Computed values

When iron at the cobalt position in tetragonal YCo2SiP (I4mm, no. 107) (1 in 10) is calculated with DFT-r2SCAN (remark: doubtful: it includes the strain energy of another functional's geometry), the substitution energy E_sub is 0.49 eV. We ran DFT-r2SCAN on Sn substituting for Ga in LaCu2Ga3 (P6/mmm) (1 in 18) and found that its electronic density of states near the Fermi level (within about 0.4 eV) is 0.314 states/eV per atom.